Compound; Symmetry; Theory; Field gradient Vzz (Au) [×10²¹ V/m²]; Field gradient's asymmetry (Au); Quadrupole coupling size (Au) [MHz]; Highest NQR line (Au) [MHz]
Rb₆Au₂OCl₂; C2/m; r2SCAN+rVV10; -3.19; 0.56; 42.2; 22.2